DFT results

tetragonal PdKRb$_2$Cl$_6$ [I4/m] by GGA-PBEsol -> E$_f$ -1.4 eV atom⁻¹
tetragonal CrTa$_2$Ti [P4/mmm] by MS0 -> E$_f$ 0.1 eV atom⁻¹
triclinic HgZn$_3$Mg$_4$As$_4$ [P1] by HSE -> E$_f$ -0.4 eV atom⁻¹
rhombohedral Al$_2$HgSe$_2$ [R$\bar{3}$m] by mBEEF -> E$_f$ -0.7 eV atom⁻¹
trigonal ZnHgCd$_4$Te$_6$ [P3m1] by SevenNet-l3i5 (machine-learned potential) -> E$_f$ -0.4 eV atom⁻¹
orthorhombic Ta$_2$MgSe$_6$ [Imm2] by GGA-PBEsol -> E$_f$ -0.6 eV atom⁻¹
tetragonal Sn$_3$AgSr [I4mm] by PET-OMat-S (machine-learned potential) -> E$_f$ -0.3 eV atom⁻¹
cubic V$_3$P [Pm$\bar{3}$n] by r²SCAN+SOC -> E$_f$ -0.7 eV atom⁻¹
monoclinic SnAlMo$_{10}$ [C2/m] by HSE -> E$_f$ 0.1 eV atom⁻¹
rhombohedral Li$_2$NaAs [R3m] by GGA-PBEsol -> E$_f$ -0.6 eV atom⁻¹
tetragonal TaTiVO$_6$ [P4$_2$nm] by MS0 (remark: doubtful: it includes the strain energy of another functional's geometry) -> E$_f$ -3.0 eV atom⁻¹
hexagonal Al$_3$RhMg$_3$Si$_2$ [P$\bar{6}$2m] by GGA-PBEsol -> E$_f$ -0.3 eV atom⁻¹
orthorhombic AuRb$_2$Cl [Cmcm] by PET-MAD-S 1.6 (machine-learned potential) -> E$_f$ -1.3 eV atom⁻¹
tetragonal ZnNaKTe$_2$ [I$\bar{4}$m2] by GGA-PBEsol -> E$_f$ -0.7 eV atom⁻¹
rhombohedral Cu$_3$Mg$_2$S$_4$Te [R3m] by GGA-PBEsol -> E$_f$ -0.5 eV atom⁻¹
tetragonal ZnAuMg$_6$ [I4/mmm] by optB88-vdW (remark: doubtful: it includes the strain energy of another functional's geometry) -> E$_f$ -0.2 eV atom⁻¹